First-principles data

compound	theory	remark	total thermal conductivity at 300 K [W/(m K)]	electronic thermal conductivity at 300 K [W/(m K)]	vibrational thermal conductivity at 300 K [W/(m K)]
zirconium-tantalum-copper glass (71 at.% Zr, 19 at.% Ta and 10 at.% Cu)	r2SCAN	a learned potential made the glass; some cells are partly ordered; this method failed its lab check	5.56	5.02	0.54
NiTa glass	r2SCAN	a learned potential made the glass; some cells are partly ordered; this method failed its lab check	5.12	4.60	0.52